Simulation summary

r²SCAN predicts that Ti3Si2 [P4/mbm] has a Drude plasma frequency in the a direction of 3.0 eV and a ħω_p,c of 4.3 eV. PBEsol with spin–orbit coupling predicts that TaMo3 [Immm] has a plasma frequency of 7.2 eV, an rms Fermi velocity of 0.83 ×10⁶ m/s, a density of states at the Fermi level for both spins of 0.45 per eV per atom, a λ of 0.25, a transport electron-phonon coupling constant of 0.23 and a phonon energy at 50% of the integrated transport EPC strength λtr of 25 meV. r²SCAN gives LaRh2Ga2 [P4/nmm] a plasma frequency of 3.8 eV, an rms Fermi velocity of 0.48 ×10⁶ m/s, an electron–phonon coupling-weighted log-average phonon energy ħω_log of 6.6 meV, a λ-weighted rms phonon frequency √⟨ω²⟩ of 10 meV, a λ⟨(ħω)²⟩ of 89 meV² and an energy below which phonons contribute 50% of the EPC constant λ of 5.4 meV. r²SCAN predicts that Sr3Ca2Al9 [R-3m] has a plasma frequency of 3.2 eV, an rms Fermi velocity of 0.52 ×10⁶ m/s, a density of states at the Fermi level for both spins of 0.36 per eV per atom, a λ of 0.31, a transport electron-phonon coupling constant of 0.33 and a phonon energy at 50% of the integrated transport EPC strength λtr of 23 meV. r²SCAN predicts that Sr2Pd6As3 [P-62m] has a Drude plasma frequency in the a direction of 2.5 eV and a ħω_p,c of 3.0 eV. r²SCAN gives Nb2BN [Cmcm] a plasma frequency of 4.8 eV, an rms Fermi velocity of 0.58 ×10⁶ m/s, an electron–phonon coupling-weighted log-average phonon energy ħω_log of 25 meV, a λ-weighted rms phonon frequency √⟨ω²⟩ of 36 meV, a λ⟨(ħω)²⟩ of 730 meV² and an energy below which phonons contribute 50% of the EPC constant λ of 23 meV. PBEsol with spin–orbit coupling predicts that Ca2IrSi [R3m] has a plasma frequency of 3.9 eV, an rms Fermi velocity of 0.44 ×10⁶ m/s, a density of states at the Fermi level for both spins of 0.82 per eV per atom, a λ of 0.60, a transport electron-phonon coupling constant of 0.66 and a phonon energy at 50% of the integrated transport EPC strength λtr of 7.6 meV. PBEsol with spin–orbit coupling predicts that Y3Rh2PdSn3 [P-62m] has a plasma frequency of 3.4 eV, an rms Fermi velocity of 0.47 ×10⁶ m/s, a density of states at the Fermi level for both spins of 0.42 per eV per atom, a λ of 0.30, a transport electron-phonon coupling constant of 0.35 and a phonon energy at 50% of the integrated transport EPC strength λtr of 13 meV. r²SCAN predicts that Ti4GaC3 MAX phase has a plasma frequency of 3.1 eV, an rms Fermi velocity of 0.46 ×10⁶ m/s, an electron–phonon coupling-weighted log-average phonon energy ħω_log of 25 meV, a λ-weighted rms phonon frequency √⟨ω²⟩ of 40 meV, a λ⟨(ħω)²⟩ of 320 meV² and an energy below which phonons contribute 50% of the EPC constant λ of 27 meV. r²SCAN gives Zr3ZnO [Cmcm] a Drude plasma frequency in the a direction of 5.0 eV, a ħω_p,b of 1.9 eV and a ħω_p,c of 2.7 eV. r²SCAN gives CaCu5 [P6/mmm] a plasma frequency of 6.5 eV, an rms Fermi velocity of 0.81 ×10⁶ m/s, an electron–phonon coupling-weighted log-average phonon energy ħω_log of 15 meV, a λ-weighted rms phonon frequency √⟨ω²⟩ of 18 meV, a λ⟨(ħω)²⟩ of 67 meV² and an energy below which phonons contribute 50% of the EPC constant λ of 14 meV. PBEsol with spin–orbit coupling gives LaMgPt4 [F-43m] a plasma frequency of 3.7 eV, an rms Fermi velocity of 0.42 ×10⁶ m/s, a density of states at the Fermi level for both spins of 0.56 per eV per atom, a λ of 0.53, a transport electron-phonon coupling constant of 0.55 and a phonon energy at 50% of the integrated transport EPC strength λtr of 7.6 meV. r²SCAN predicts that Nb2Ge [I4/mcm] has a Drude plasma frequency in the a direction of 3.0 eV and a ħω_p,c of 3.9 eV. r²SCAN predicts that LaCu4P3 [P4/nmm] has a plasma frequency of 3.0 eV, an rms Fermi velocity of 0.59 ×10⁶ m/s, a density of states at the Fermi level for both spins of 0.15 per eV per atom, a λ of 0.24, a transport electron-phonon coupling constant of 0.26 and a phonon energy at 50% of the integrated transport EPC strength λtr of 16 meV. PBEsol with spin–orbit coupling gives SrAuIn2Ge [I4mm] a Drude plasma frequency in the a direction of 5.0 eV and a ħω_p,c of 2.8 eV. r²SCAN predicts that YAl2Si2 [P-3m1] has a Drude plasma frequency in the a direction of 5.7 eV and a ħω_p,c of 1.6 eV. r²SCAN gives Ru5PdAl6 [Immm] a Drude plasma frequency in the a direction of 5.5 eV, a ħω_p,b of 5.2 eV and a ħω_p,c of 4.4 eV. r²SCAN predicts that LaNiAg [Cmcm] has a Drude plasma frequency in the a direction of 4.0 eV, a ħω_p,b of 3.5 eV and a ħω_p,c of 4.2 eV. r²SCAN predicts that In2BiTe [R-3m] has a plasma frequency of 5.9 eV, an rms Fermi velocity of 1.04 ×10⁶ m/s, a density of states at the Fermi level for both spins of 0.37 per eV per atom, a λ of 0.67, a transport electron-phonon coupling constant of 0.69 and a phonon energy at 50% of the integrated transport EPC strength λtr of 8.8 meV. r²SCAN gives Pr3Ni4Ge4 [Immm] a plasma frequency of 3.7 eV, an rms Fermi velocity of 0.36 ×10⁶ m/s, a density of states at the Fermi level for both spins of 0.75 per eV per atom, a λ of 0.65, a transport electron-phonon coupling constant of 0.66 and a phonon energy at 50% of the integrated transport EPC strength λtr of 13 meV. PBEsol with spin–orbit coupling predicts that LaPt4In [F-43m] has a plasma frequency of 2.9 eV, an rms Fermi velocity of 0.36 ×10⁶ m/s, an electron–phonon coupling-weighted log-average phonon energy ħω_log of 5.9 meV, a λ-weighted rms phonon frequency √⟨ω²⟩ of 8.9 meV, a λ⟨(ħω)²⟩ of 58 meV² and an energy below which phonons contribute 50% of the EPC constant λ of 5.8 meV. PBEsol with spin–orbit coupling predicts that LuZnSn2 [P4/nmm] has a plasma frequency of 5.2 eV, an rms Fermi velocity of 0.74 ×10⁶ m/s, an electron–phonon coupling-weighted log-average phonon energy ħω_log of 8.1 meV, a λ-weighted rms phonon frequency √⟨ω²⟩ of 11 meV, a λ⟨(ħω)²⟩ of 73 meV² and an energy below which phonons contribute 50% of the EPC constant λ of 9.5 meV. r²SCAN gives Nb7Ru6B8 [P6/m] a Drude plasma frequency in the a direction of 1.7 eV and a ħω_p,c of 3.7 eV. PBEsol with spin–orbit coupling gives CaMgAu5 [I-4m2] a plasma frequency of 4.6 eV, an rms Fermi velocity of 0.66 ×10⁶ m/s, a density of states at the Fermi level for both spins of 0.35 per eV per atom, a λ of 0.32, a transport electron-phonon coupling constant of 0.32 and a phonon energy at 50% of the integrated transport EPC strength λtr of 8.4 meV. r²SCAN predicts that LuHCl [R-3m] has a Drude plasma frequency in the a direction of 1.9 eV and a ħω_p,c of 0.25 eV. r²SCAN gives γ-CuTi-type ZrAg a Drude plasma frequency in the a direction of 4.6 eV and a ħω_p,c of 4.2 eV. r²SCAN gives ZrCuSi2 [P4/nmm] a plasma frequency of 4.3 eV, an rms Fermi velocity of 0.56 ×10⁶ m/s, a density of states at the Fermi level for both spins of 0.35 per eV per atom, a λ of 0.38, a transport electron-phonon coupling constant of 0.39 and a phonon energy at 50% of the integrated transport EPC strength λtr of 25 meV. PBEsol with spin–orbit coupling gives LaIrIn5 [P4/mmm] a plasma frequency of 4.4 eV, an rms Fermi velocity of 0.71 ×10⁶ m/s, an electron–phonon coupling-weighted log-average phonon energy ħω_log of 11 meV, a λ-weighted rms phonon frequency √⟨ω²⟩ of 13 meV, a λ⟨(ħω)²⟩ of 44 meV² and an energy below which phonons contribute 50% of the EPC constant λ of 11 meV. r²SCAN gives Y3Ni2Ge3 [Cmcm] a plasma frequency of 2.7 eV, an rms Fermi velocity of 0.42 ×10⁶ m/s, a density of states at the Fermi level for both spins of 0.30 per eV per atom, a λ of 0.28, a transport electron-phonon coupling constant of 0.29 and a phonon energy at 50% of the integrated transport EPC strength λtr of 15 meV. r²SCAN predicts that Y5Ru2 [C2/c] has a plasma frequency of 1.8 eV, an rms Fermi velocity of 0.21 ×10⁶ m/s, a density of states at the Fermi level for both spins of 0.75 per eV per atom, a λ of 0.50, a transport electron-phonon coupling constant of 0.49 and a phonon energy at 50% of the integrated transport EPC strength λtr of 11 meV. r²SCAN predicts that Nb5N6 [P63/mcm] has a Drude plasma frequency in the a direction of 2.6 eV and a ħω_p,c of 3.2 eV. PBEsol with spin–orbit coupling predicts that Pd5TlAs [P4/mmm] has a plasma frequency of 3.1 eV, an rms Fermi velocity of 0.64 ×10⁶ m/s, a density of states at the Fermi level for both spins of 0.15 per eV per atom, a λ of 0.11, a transport electron-phonon coupling constant of 0.11 and a phonon energy at 50% of the integrated transport EPC strength λtr of 13 meV.